First-principles data

| Formula | Case | Method | Remark | O K-edge onset energy relative to that of the same atom in the defect-free cell [eV] | Defect-induced shift of the same atom's O K-edge absorption centroid [eV] |
|---|---|---|---|---|---|
| low-density amorphous InGaZnO$_{4}$ (5.24 g/cm³) | O atom (of a hydroxyl; neighbours Ga at 1.94 Å (which has 4 O), Zn at 2.11 Å (4 O), In at 2.24 Å (6 O); H at 0.974 Å; 0.97 Å from the defect) at interstitial H (charge +1; as a hydroxyl; nearest metals Ga at 2.3 Å, Zn at 2.6 Å, In at 2.6 Å, Zn at 3.1 Å and Zn at 3.4 Å) | LAK with a full core hole on r2SCAN geometries | such values missed their lab check; a learned potential made the glass | 2.10 | 0.82 |